DFT results

formula  symmetry  theory  volume per atom [Å³ per atom]
Na9CeSi4S12  C2  r2SCAN meta-GGA  21.9